Simulation summary

Formula; Symmetry; System; Method; Transition-state energy for splitting H2S by a learned potential, which relaxed the structures [eV]; Adsorption energy of whole H2S by a learned potential, which relaxed the structures [eV]; Energy of H2S's fragments side by side by a learned potential, which relaxed the structures [eV]
Pb₄Pt; P4/nbm, no. 125; (001) face; PET-MAD; 0.54; -0.18; 0.13